Simulation summary

With PBEsol, we obtain for Cs2Li4PSb (space group Pmm2) a θD from the mean sound velocity of 197.1 K and a harmonic mean of the directional hole effective masses of 0.384 m₀. With r²SCAN, we obtain for Sc4InN5 (space group I4/m) (remark: without LO-TO splitting) a highest optical phonon frequency at Γ of 561 cm^-1. With PET-OMAD-S (machine-learned potential), we obtain for Cs4Pt2S2TeSe (space group Cm) a volume of 31.0 Å^3/atom. Calculations on RaAlO6I (space group P312) with PBEsol yield an εs of 9.5. With HSE06, we obtain for Ag2ICl (space group P4/mmm) a calculated band gap Eg of 1.74 eV. Calculations on Zn2SnGeAs4 (space group I-4) with PET-OMat-S (machine-learned potential) yield a volume of 24.9 Å^3/atom. With PET-MAD-S 1.6 (machine-learned potential), we obtain for In4Te3S (space group Pm) (remark: doubtful: it relaxed to a cell whose proportions differ from the given one's by over 8%) an aggregate shear-wave velocity VS of 1.647 km/s and a θD from the mean sound velocity of 173.1 K. With PBEsol+DMFT, we obtain for ReNiPdSe6 (space group P312) (lattice fixed to that of MnNiPdSe6) a calculated band gap Eg of 0.00 eV. Calculations on W5Au (space group Cmmm) with PET-MAD-S 1.6 (machine-learned potential) yield an isotropic shear modulus μ (Hill approximation) of 68.20 GPa, an aggregate Young's modulus Y (VRH) of 188.1 GPa, a Poisson's ratio (Voigt–Reuss–Hill average) of 0.379, a longitudinal sound speed in the polycrystalline material of 4.265 km/s, an aggregate shear-wave velocity VS of 1.881 km/s and a θD from the mean sound velocity of 250.7 K. Calculations on Li2Ga2Se3Te (space group C2) with PBEsol yield a bulk modulus B of 36 GPa. With PBEsol, we obtain for Rb2MgCl2Br2 (space group I4/mmm) a bulk modulus B of 21 GPa. Calculations on AgNbSe3 (space group Cmcm) with TPSS (remark: doubtful: it includes the strain energy of another functional's geometry) yield a formation enthalpy of -0.56 eV/atom.